| Compound | System | Method | Remark | Result |
|---|---|---|---|---|
| amorphous HfO2 surface bearing 6.7 OH groups per nm² | reaction LaCp3 → La(C5H5)2* + C5H5* (LaCp3 = tris(cyclopentadienyl)lanthanum), lateral cell area 1.19 nm², under 10 Pa of gas | transition-state theory on HSE06-D3(BJ)//r²SCAN+rVV10 | r2SCAN+rVV10 missed its lab check on sticking probabilities; one patch of a glass that a learned potential made; with estimated vibrations | log10 k_fwd (k_fwd in s⁻¹, adsorbed reactant) at 250 °C 6.3 |
| TiN(111) covered by a complete O layer continuing the N sublattice, with H on one third of the O atoms | reaction O-H* + Ru(PhEt)(Et-chd) → O-Ru(PhEt)(Et-chd·H)* (Ru(PhEt)(Et-chd) = (1-ethyl-1,4-cyclohexadiene)(ethylbenzene)ruthenium), slab cell with a surface area of 0.93 nm² | optB88-vdW//r²SCAN+rVV10 | r2SCAN+rVV10 missed its lab check on barriers; a higher saddle may lie on the way | apparent barrier (transition state vs. separated reactants) 0.00 eV |